Calculations on La2Pb3Sr3 (space group P6_3/mcm, hexagonal) with DFT (r2SCAN) yield a crystal density of 6.33 g/cm3, an E_hull (compound itself excluded from the hull) of 43 meV/atom, a cohesive energy of 3.44 eV/atom and a density of states at the Fermi level of 0.17 per eV per atom.